We ran PBEsol+D3(BJ) on hcp cadmium and found that its density of states within about 0.2 eV of the Fermi level is 0.201 states/eV per atom and its mean Fermi velocity is 14.14 10⁵ m/s.